First-principles data

GeTeS4 (Pbca, No. 61)
functional: r²SCAN+rVV10
formation energy from the elements: -0.17 eV atom⁻¹

Lu3RhO6 (P21/c, No. 14)
functional: r²SCAN+rVV10
net spin moment: 0.00 μB per atom

Zr4MnBi2 (I4/mcm, No. 140), u: 5.3, double counting: fixed, bands: pbesol, kelvin: 600
functional: PBEsol+DMFT at 600 K with U = 5.3 eV and a fixed double counting, paramagnetic
gap in the paramagnetic DMFT spectral function: 0.0 eV
DMFT mass enhancement: 1.27
electronic specific heat coefficient γ per formula unit from dynamical mean-field theory: 26.5 mJ/(mol K²)
largest long-time local moment (z component, paramagnetic DMFT): 0.73 Bohr magnetons
max. local √⟨m_z²⟩ (DMFT): 2.20 Bohr magnetons

MnAlB4 (I-4m2)
functional: DFT (r2SCAN)
largest atomic magnetic moment: 2.59 Bohr magnetons
saturation magnetic polarisation Js: 0.60 T
abs((N_↑ − N_↓)/(N_↑ + N_↓)) at EF: 31 %
E(lowest non-FM order) − E(FM): 7 meV per magnetic atom

CaAlO2 (I41/a)
functional: DFT (r2SCAN)
calculated direct band gap: 2.53 eV

ZnAl2SnO5 (C2/m)
functional: r²SCAN+rVV10
mass density: 5.11 g/cm^3
decomposition energy (negative if stable): 101 meV per atom
atomisation energy per atom: 5.50 eV atom⁻¹

ZnMn3O4 (I-42m, No. 121)
functional: DFT (r2SCAN)
magnetization allowing for noncollinear spins: 0.00 T
EFM − E_min (minimum over collinear and non-collinear orders): 218 meV per magnetic atom

Ti4GeN2 (Cmcm)
functional: DFT (r2SCAN)
G: 115 GPa
Young's modulus: 289 GPa

CsRb4GeO3(NH)(NH2) (P-1, No. 2)
functional: B3LYP
formation energy from the elements: -0.95 eV atom⁻¹

LiTiO2 (C2/m, No. 12)
functional: DFT-PBEsol
G: 117 GPa
Young's modulus: 286 GPa

Cu2Be2O5 (Pmna)
functional: DFT (r2SCAN)
net spin moment: 0.00 μB per atom

SrV3NSe4 (Cmc21, No. 36)
functional: DFT (r2SCAN)
formation energy from the elements: -1.23 eV atom⁻¹